Crystal, Symmetry, Case, Functional, Remark, Result
HfNiPtZn, I-4m2, -, PET-OMat-S (machine-learned potential), -, volume 15.2 Å³/atom
N4NbTiW2, Pmm2, "V(W)⁰ defect (site 2 of 2), 32-atom supercell", LDA, -, density of states within about 0.4 eV of the Fermi level 0.264 states/eV per atom
MnO4U, Imma, -, PBE0, -, calculated gap between filled and empty levels 1.777 eV; largest spin moment on one atom 4.451 μB
N16NbO8Si15, P1, -, r²SCAN, doubtful: the cell isn't fully relaxed, largest spin moment on one atom 0.479 μB
Co2Cu3Pt, Pm, -, r²SCAN, -, volume 12.2 Å³/atom
AlCa3Na3Sb4, P6_3mc, "Sc(Ca) defect, sublattice concentration 1/12", PBEsol+SOC, "doubtful: the moment doesn't fit the electron count, so bands are partly filled on this k-mesh", "net spin moment of the cell 0.507 μB; largest spin moment on one atom 0.217 μB; largest orbital moment on one atom, in size 0.006 μB"
Rb2PdF6, Fm-3m, "(111) surface, 9.9 Å film", rev-vdW-DF2, -, calculated smallest direct gap 2.576 eV
ordered Ga0.6Al0.4P, C2, "(100) surface plane, film thickness 17.2 Å", HSE06, -, ionization energy 5.23 eV